Computed values

According to r2SCAN+rVV10//rev-vdW-DF2, Ir(CH2CHCH2)(CO)3* → Ir(CH2CHCH)(CO)3* + H* on Ir(211) already carrying 2.2 × 10¹⁴ CH2CHCH2/cm² (surface cell area 1.82 nm²) (remark: the same calculation in rev-vdW-DF2 missed its lab check on clean surfaces' barriers) has an ETS − E(gas-phase reactant) of -3.45 eV. At the RPBE//rev-vdW-DF2 level, the reaction Ru(Me-amd)2(CO)2* → Ru(Me-amd)2(CO)* + CO* on Ru(10-15) precovered with 5.9 CH3 per nm² (1.69 nm² cell, Me-amd: N,N'-dimethylacetamidinate) (remark: the saddle has no imaginary mode on a rigid slab; the layer rearranges into a higher form than its reference, and a lower one may exist; the search may have missed a lower arrangement of the layer) shows an ETS − E(gas-phase reactant) of 3.82 eV and an ETS(covered) − ETS(clean), both relative to the gas phase of 5.21 eV. According to r2SCAN+rVV10//rev-vdW-DF2, RhCl(CO)2* dissociation into RhCl(CO)* and CO* on Cl-precovered Rh(211) (5.6 Cl/nm²) (surface cell area 1.07 nm²) (remark: the same calculation in rev-vdW-DF2 missed its lab check on clean surfaces' barriers; the layer rearranges into a higher form than its reference, and a lower one may exist; any barrier to entering the layer is left out; the slab's lower magnetic state isn't used) has an ETS − E(gas-phase reactant) of -3.33 eV.